Calculated properties

Compound & System & Theory & Remark & Log10 of the backward rate constant in s⁻¹ (300 °C, per site at unit coverages) \\
\hline
splitting of chemisorbed BF into boron and fluorine adatoms on Mo(321) pre-covered by boron at 23.4 atoms/nm² & A = 1.11 nm² & harmonic transition-state theory on RPBE//rev-vdW-DF2 & the surface itself rearranges; the layer rearranges into a lower form than its reference; the layer has a lower arrangement that the search missed & 7.7 \\